{"compound": "trigonal Be3Zn5S5Se3", "space_group": "P3m1", "method": "r²SCAN", "directional harmonic mean hole mass ⟨1/m_h*⟩⁻¹ [m_0]": 0.437}
{"compound": "rhombohedral Rb3SbTe3", "space_group": "R3m", "method": "PBEsol", "directional harmonic mean hole mass ⟨1/m_h*⟩⁻¹ [m_0]": 0.848, "polycrystalline shear modulus in the Voigt-Reuss-Hill approximation [GPa]": 6.91, "Young's modulus (Voigt–Reuss–Hill average) [GPa]": 17.47, "C11 [GPa]": 19.13, "C12 [GPa]": 5.27}
{"compound": "orthorhombic MgPbPAs", "space_group": "I212121", "method": "GLLB-SC", "directional harmonic mean hole mass ⟨1/m_h*⟩⁻¹ [m_0]": 0.162}
{"compound": "monoclinic Y3AlIn2O9", "space_group": "Cc", "method": "PBEsol", "remark": "doubtful", "directional harmonic mean hole mass ⟨1/m_h*⟩⁻¹ [m_0]": 2.525}
{"compound": "tetragonal SrPbSe2", "space_group": "P4/mmm", "method": "LAK", "directional harmonic mean hole mass ⟨1/m_h*⟩⁻¹ [m_0]": 0.212}
{"compound": "rhombohedral Li3CuCl4", "space_group": "R3m", "method": "LDA", "directional harmonic mean hole mass ⟨1/m_h*⟩⁻¹ [m_0]": 1.318, "polycrystalline shear modulus in the Voigt-Reuss-Hill approximation [GPa]": 7.11, "Young's modulus (Voigt–Reuss–Hill average) [GPa]": 20.13, "C11 [GPa]": 54.17, "C12 [GPa]": 37.33}
{"compound": "Sr2MgSb2", "space_group": "Cmc21", "method": "r²SCAN", "directional harmonic mean hole mass ⟨1/m_h*⟩⁻¹ [m_0]": 0.344}
{"compound": "monoclinic Mg2Cd2Te3S", "space_group": "Cm", "method": "HSE06", "directional harmonic mean hole mass ⟨1/m_h*⟩⁻¹ [m_0]": 0.382, "polycrystalline shear modulus in the Voigt-Reuss-Hill approximation [GPa]": 15.42, "Young's modulus (Voigt–Reuss–Hill average) [GPa]": 41.19, "ω_max(Γ) of the simulation cell [cm-1]": 328.5, "formation energy referenced to the Cm phases of MgCdS2 and MgCdTe2 [meV per atom]": 12.44, "Poisson's ratio from the Hill-averaged bulk and shear moduli": 0.336}
{"compound": "trigonal SrCrF6", "space_group": "P312", "method": "rSCAN", "directional harmonic mean hole mass ⟨1/m_h*⟩⁻¹ [m_0]": 6.410, "maximum spin magnetic moment on a single atom [μB]": 1.922}
{"compound": "rhombohedral Cs3PS3", "space_group": "R3m", "method": "r²SCAN", "remark": "doubtful", "directional harmonic mean hole mass ⟨1/m_h*⟩⁻¹ [m_0]": 2.369}
{"compound": "orthorhombic Cs2PdTe2", "space_group": "Immm", "method": "mBEEF", "directional harmonic mean hole mass ⟨1/m_h*⟩⁻¹ [m_0]": 0.875}
{"compound": "orthorhombic CaAl2O4 (monocalcium aluminate)", "space_group": "Cmcm", "method": "PBEsol", "directional harmonic mean hole mass ⟨1/m_h*⟩⁻¹ [m_0]": 1.092, "polycrystalline shear modulus in the Voigt-Reuss-Hill approximation [GPa]": 117.3, "Young's modulus (Voigt–Reuss–Hill average) [GPa]": 291.9, "Poisson's ratio from the Hill-averaged bulk and shear moduli": 0.244, "longitudinal sound speed in the polycrystalline material [km s⁻¹]": 9.367}
{"compound": "trigonal ZnTiN2 (zinc titanium nitride)", "space_group": "P3m1", "method": "PBEsol", "directional harmonic mean hole mass ⟨1/m_h*⟩⁻¹ [m_0]": 0.406, "C11 [GPa]": 306.0, "C12 [GPa]": 215.8, "C13 [GPa]": 117.0, "C33 [GPa]": 427.6}
{"compound": "ScAgSe2", "space_group": "P3m1", "method": "HLE17", "directional harmonic mean hole mass ⟨1/m_h*⟩⁻¹ [m_0]": 0.432}
{"compound": "orthorhombic InAl2Ga2As5", "space_group": "Imm2", "method": "r²SCAN+SOC", "directional harmonic mean hole mass ⟨1/m_h*⟩⁻¹ [m_0]": 0.177}
{"compound": "monoclinic Ca2Zn2SeS3", "space_group": "C2", "method": "r²SCAN+D3(BJ)", "directional harmonic mean hole mass ⟨1/m_h*⟩⁻¹ [m_0]": 0.745}
{"compound": "monoclinic Cd2SbAsS4Br2", "space_group": "Cm", "method": "r²SCAN", "directional harmonic mean hole mass ⟨1/m_h*⟩⁻¹ [m_0]": 1.043, "ω_max(Γ) of the simulation cell [cm-1]": 368.2}
{"compound": "Cd2ZnSeSTe", "space_group": "C2", "method": "PBEsol", "directional harmonic mean hole mass ⟨1/m_h*⟩⁻¹ [m_0]": 0.166, "polycrystalline shear modulus in the Voigt-Reuss-Hill approximation [GPa]": 18.65, "Young's modulus (Voigt–Reuss–Hill average) [GPa]": 50.17, "ω_max(Γ) of the simulation cell [cm-1]": 276.5, "formation energy referenced to the Imm2 phases of Cd2ZnS2Te and Cd2ZnSe2Te [meV per atom]": 0.093, "Poisson's ratio from the Hill-averaged bulk and shear moduli": 0.345}
{"compound": "monoclinic Na2LiLu3S6", "space_group": "C2/m", "method": "PBEsol", "directional harmonic mean hole mass ⟨1/m_h*⟩⁻¹ [m_0]": 0.483, "polycrystalline shear modulus in the Voigt-Reuss-Hill approximation [GPa]": 34.56, "Young's modulus (Voigt–Reuss–Hill average) [GPa]": 84.78, "ω_max(Γ) of the simulation cell [cm-1]": 287.3, "formation energy referenced to the R-3m phases of LiLuS2 and NaLuS2 [meV per atom]": 10.22, "Poisson's ratio from the Hill-averaged bulk and shear moduli": 0.227}
{"compound": "monoclinic LiTeO3F", "space_group": "C2/m", "method": "rVV10", "remark": "doubtful", "directional harmonic mean hole mass ⟨1/m_h*⟩⁻¹ [m_0]": 4.317}
{"compound": "rhombohedral La2ZnPtO6", "space_group": "R-3", "method": "PBEsol", "directional harmonic mean hole mass ⟨1/m_h*⟩⁻¹ [m_0]": 1.868, "polycrystalline shear modulus in the Voigt-Reuss-Hill approximation [GPa]": 51.65, "Young's modulus (Voigt–Reuss–Hill average) [GPa]": 140.6, "C11 [GPa]": 254.2, "C12 [GPa]": 157.3}
{"compound": "monoclinic Na3La3S3Te2Se", "space_group": "Cm", "method": "r²SCAN", "directional harmonic mean hole mass ⟨1/m_h*⟩⁻¹ [m_0]": 0.871}
{"compound": "BaZnOTe", "space_group": "P3m1", "method": "mTASK", "directional harmonic mean hole mass ⟨1/m_h*⟩⁻¹ [m_0]": 0.342}